PET-MAD-S 1.6 (machine-learned potential) run on In4P3Sb (Amm2) finished: compression modulus = 58 GPa
PET-OMat-S (machine-learned potential) run on TaV₃Sn₄ (Amm2) finished: compression modulus = 91 GPa